With r²SCAN+rVV10, we obtain for Si-doped rocksalt GaN with Si on 12.5% of cation sites and charge-compensating cation vacancies on 4.17% (fully relaxed, single Ga40Si6N48 SQS) a cell volume normalised by the number of cation sites of 18.22 Å³. Calculations on polar orthorhombic (Pca21) ZrO2 with Y on 6.25% of the cation sites and compensating vacancies on 1.56% of the O sites (in-plane lattice fixed to the polar phase's (001) plane at +3% biaxial strain, most stable orientation of this phase, one Zr30Y2O63 special quasirandom structure) with r²SCAN+rVV10 yield a cell volume normalised by the number of cation sites of 35.45 Å³ and an average in-plane normal stress, (σ_1 + σ_2)/2, tension positive of 8.2 GPa. With r²SCAN+rVV10, we obtain for wurtzite AlN with Ga on 83.3% of the cation sites (stress-free, one quasi-random Ga40Al8N48 cell, lowest unconstrained path found for polarization reversal in 48 formula units) a volume per cation site at the transition state of 22.84 Å³, a c/a ratio at the saddle point of 1.643 and a computed band-gap energy (at the transition state) of 2.54 eV. Calculations on tetragonal HfO2:Ge (P42/nmc, Ge at 18.8% of cations) (fully relaxed, single Hf26Ge6O64 SQS) with r²SCAN+rVV10 (remark: the tetragonal cell is distorted, and is tetragonal only on average) yield a cell volume normalised by the number of cation sites of 32.75 Å³. With r²SCAN+rVV10, we obtain for Sr-doped rocksalt Zn0.67Mg0.33O with 8.33% of the cation sites substituted (fully relaxed, single Zn28Mg16Sr4O48 SQS) a cell volume normalised by the number of cation sites of 20.24 Å³. With r²SCAN+rVV10, we obtain for layered hexagonal phase of AlN with a lutetium cation fraction of 33.3%, constrained to stay flat (in-plane cell vectors of the wurtzite phase's (0001) plane scaled by 0% biaxial strain, one special quasi-random Al32Lu16N48 cell) a cell volume normalised by the number of cation sites of 22.29 Å³, a c/a axial ratio of 1.418 and an average in-plane normal stress, (σ_1 + σ_2)/2, tension positive of -23.0 GPa. Calculations on cation-codoped polar orthorhombic Hf0.5Zr0.5O2 containing La (3.12% of cation sites) and Ta (3.12% of cation sites) (fully relaxed, single Hf15Zr15LaTaO64 SQS) with r²SCAN+rVV10 yield a cell volume normalised by the number of cation sites of 33.81 Å³ and a mean polar displacement of the anions from their fluorite sites of 0.285 Å. Calculations on Ge-doped rocksalt AlN with Ge on 6.25% of cation sites and charge-compensating cation vacancies on 2.08% (fully relaxed, single Al44Ge3N48 SQS) with r²SCAN+rVV10 yield a cell volume normalised by the number of cation sites of 16.52 Å³. Calculations on polar orthorhombic HfO2 (space group 29) with a cation-site Ce fraction of 18.8% (stress-free, one Hf26Ce6O64 SQS, homogeneous ferroelectric reversal, oxygen shifting across the cation planes via the Pbcm phase) with r²SCAN+rVV10 yield a volume per cation site at the transition state of 33.91 Å³ and a computed band-gap energy (at the transition state) of 2.06 eV. With r²SCAN+rVV10, we obtain for polar orthorhombic (Pca21) Hf0.5Zr0.5O2 with Y on 6.25% of the cation sites and compensating vacancies on 1.56% of the O sites (in-plane lattice fixed to the polar phase's (001) plane at -3% biaxial strain, most stable orientation of this phase, one Hf15Zr15Y2O63 special quasirandom structure) a cell volume normalised by the number of cation sites of 33.31 Å³ and an average in-plane normal stress, (σ_1 + σ_2)/2, tension positive of -5.2 GPa. With r²SCAN+rVV10, we obtain for polar orthorhombic HfO2 (space group 29) with a cation-site Ce fraction of 6.25% ((001) epitaxial film, +2% biaxial strain, alloy modeled by one Hf30Ce2O64 SQS) a cell volume normalised by the number of cation sites of 34.56 Å³, a mean polar displacement of the anions from their fluorite sites of 0.259 Å and an average in-plane normal stress, (σ_1 + σ_2)/2, tension positive of 8.5 GPa. With r²SCAN+rVV10, we obtain for wurtzite AlN with Sc on 33.3% of the cation sites ((0001) film at -3% biaxial strain, one quasi-random Al32Sc16N48 cell, uniform polarization reversal through the layered hexagonal structure) a volume per cation site at the transition state of 20.16 Å³, a c/a ratio at the saddle point of 1.470 and a computed band-gap energy (at the transition state) of 1.88 eV. With r²SCAN+rVV10, we obtain for wurtzite AlN containing 4.17 at.% erbium relative to total cations (fully relaxed, single Al46Er2N48 SQS) a cell volume normalised by the number of cation sites of 21.24 Å³, a c/a axial ratio of 1.597 and a mean internal coordinate u of 0.3824. With r²SCAN+rVV10, we obtain for polar orthorhombic Hf0.5Zr0.5O2 (space group 29) with a cation-site Ce fraction of 6.25% ((111) film, in-plane biaxial strain +1%, a single quasi-random Hf15Zr15Ce2O64 configuration, best (lowest) unconstrained path found for reversing P in 32 f.u.) a volume per cation site at the transition state of 34.21 Å³ and a computed band-gap energy (at the transition state) of 2.55 eV. With r²SCAN+rVV10, we obtain for polar orthorhombic (Pca21) HfO2 with Ce on 25% of the cation sites (stress-free, one quasi-random Hf24Ce8O64 cell, uniform polarization reversal with oxygen crossing the cation planes, through Pbcm) a volume per cation site at the transition state of 34.42 Å³ and a computed band-gap energy (at the transition state) of 2.01 eV. Calculations on polar orthorhombic (Pca21) HfO2 with Mg on 3.12% of the cation sites and compensating vacancies on 1.56% of the O sites ((001) epitaxial film, biaxial strain of +3%, alloy modelled by one Hf31MgO63 SQS, spatially uniform switching where the spacer layers turn polar and the polar layers turn into spacers) with r²SCAN+rVV10 yield a volume per cation site at the transition state of 34.61 Å³ and a computed band-gap energy (at the transition state) of 4.19 eV. With r²SCAN+rVV10, we obtain for wurtzite AlN with Sc on 41.7% of the cation sites ((0001) film at -1% biaxial strain, one quasi-random Al28Sc20N48 cell, lowest unconstrained path found for polarization reversal in 48 formula units) a volume per cation site at the transition state of 23.73 Å³, a c/a ratio at the saddle point of 1.561 and a computed band-gap energy (at the transition state) of 3.40 eV. Calculations on polar orthorhombic ZrO2 (space group 29) with a cation-site Ce fraction of 6.25% (in-plane lattice fixed to the polar phase's (111) plane at 0% biaxial strain, most stable orientation of this phase, one Zr30Ce2O64 special quasirandom structure) with r²SCAN+rVV10 yield a cell volume normalised by the number of cation sites of 34.41 Å³ and an average in-plane normal stress, (σ_1 + σ_2)/2, tension positive of 0.2 GPa. Calculations on zinc blende Zn0.67Mg0.33O with uncompensated vacancies on 6.25% of the O sites (fully relaxed, single Zn32Mg16O45 SQS) with r²SCAN+rVV10 yield a cell volume normalised by the number of cation sites of 22.77 Å³. With r²SCAN+rVV10, we obtain for Al-substituted m-phase Hf0.5Zr0.5O2 (P21/c) with an Al cation fraction of 6.25% and a compensating O-vacancy fraction of 1.56% (in-plane lattice fixed to the polar phase's (111) plane at -2% biaxial strain, most stable orientation of this phase, one Hf15Zr15Al2O63 special quasirandom structure) (remark: the monoclinic phase is strongly distorted) a cell volume normalised by the number of cation sites of 34.09 Å³ and an average in-plane normal stress, (σ_1 + σ_2)/2, tension positive of -2.7 GPa. Calculations on zb-GaN:Mg,Zr with Mg on 4.17% and Zr on 4.17% of cation sites (fully relaxed, single Ga44Mg2Zr2N48 SQS) with r²SCAN+rVV10 yield a cell volume normalised by the number of cation sites of 23.07 Å³. With r²SCAN+rVV10, we obtain for polar orthorhombic (Pca21) HfO2 with Sc on 6.25% of the cation sites and compensating vacancies on 1.56% of the O sites ((111) epitaxial film, -2% biaxial strain, alloy modeled by one Hf30Sc2O63 SQS) a cell volume normalised by the number of cation sites of 32.38 Å³, a mean polar displacement of the anions from their fluorite sites of 0.284 Å and an average in-plane normal stress, (σ_1 + σ_2)/2, tension positive of -8.5 GPa. Calculations on layered hexagonal Al0.75Sc0.25N alloyed with Ca and Zr (2.08% and 2.08% of the cation sublattice, respectively), flat layers imposed (fully relaxed, single Al34Sc12ZrCaN48 SQS) with r²SCAN+rVV10 yield a cell volume normalised by the number of cation sites of 21.68 Å³ and a c/a axial ratio of 1.255. With r²SCAN+rVV10, we obtain for wurtzite AlN doped with 25% In on the cation sites, with the dopants aligned in continuous columns along the c axis (mechanically free, Al36In12N48 cell, lowest of the unconstrained pathways found for reversing the polarization of 48 formula units) a volume per cation site at the transition state of 23.49 Å³, a c/a ratio at the saddle point of 1.622 and a computed band-gap energy (at the transition state) of 2.68 eV. Calculations on rock salt Ga0.75Sc0.25N with Y on 2.08% of the cation sites (stress-free, one quasi-random Ga35Sc12YN48 cell) with r²SCAN+rVV10 yield a cell volume normalised by the number of cation sites of 19.97 Å³. Calculations on cation-codoped polar orthorhombic HfO2 containing Y (3.12% of cation sites) and Nb (3.12% of cation sites) (stress-free, single Hf30YNbO64 special quasirandom structure, collective polarization reversal through the nonpolar tetragonal intermediate) with r²SCAN+rVV10 yield a volume per cation site at the transition state of 33.31 Å³ and a computed band-gap energy (at the transition state) of 3.80 eV. With r²SCAN+rVV10, we obtain for polar orthorhombic (Pca21) Hf0.5Zr0.5O2 with Er on 12.5% of the cation sites and compensating vacancies on 3.12% of the O sites (fully relaxed, single Hf14Zr14Er4O62 SQS) a cell volume normalised by the number of cation sites of 34.13 Å³ and a mean polar displacement of the anions from their fluorite sites of 0.236 Å. Calculations on polar orthorhombic (Pca21) ZrO2 with In on 3.12% of the cation sites and Ta on 3.12% of the cation sites (stress-free, one quasi-random Zr30InTaO64 cell) with r²SCAN+rVV10 yield a cell volume normalised by the number of cation sites of 33.85 Å³ and a mean polar displacement of the anions from their fluorite sites of 0.287 Å. Calculations on wurtzite Al0.75Sc0.25N with Zn on 2.08% of the cation sites and Zr on 2.08% of the cation sites (stress-free, one quasi-random Al34Sc12ZrZnN48 cell) with r²SCAN+rVV10 yield a cell volume normalised by the number of cation sites of 22.69 Å³, a c/a axial ratio of 1.552 and a mean internal coordinate u of 0.3911. Calculations on wurtzite AlN with Dy on 33.3% of the cation sites (stress-free, one quasi-random Al32Dy16N48 cell) with r²SCAN+rVV10 yield a cell volume normalised by the number of cation sites of 25.09 Å³, a c/a axial ratio of 1.554 and a mean internal coordinate u of 0.3910. Calculations on titanium-doped o-HfO2 (Pbcn), dopant content 9.38% of cation sites (fully relaxed, single Hf29Ti3O64 SQS) with r²SCAN+rVV10 yield a cell volume normalised by the number of cation sites of 35.81 Å³. Calculations on Lu-doped tetragonal (P42/nmc) Hf0.5Zr0.5O2 with Lu on 6.25% of cation sites and compensating vacancies on 1.56% of O sites (in-plane lattice fixed to the polar phase's (111) plane at +2% biaxial strain, most stable orientation of this phase, one Hf15Zr15Lu2O63 special quasirandom structure) with r²SCAN+rVV10 (remark: the tetragonal cell is distorted, and is tetragonal only on average) yield a cell volume normalised by the number of cation sites of 34.01 Å³ and an average in-plane normal stress, (σ_1 + σ_2)/2, tension positive of 3.4 GPa.